Crystal & System & Theory & Nearest surface Ru distance from adsorbate O [angstrom] & Longest carbon-hydrogen bond length in the adsorbate [angstrom] & Intra-adsorbate C–C bond length [angstrom] & C–O bond length in the adsorbate [angstrom] & O–H bond length in the adsorbate [angstrom] \\
\hline
CH3CH2OH adsorbed on Ru(0001) precovered with 1.9 chd per nm² & 1.59 nm² cell, chd: 1,3-cyclohexadiene & rev-vdW-DF2 & 2.34 & 1.11 & 1.51 & 1.46 & 0.99 \\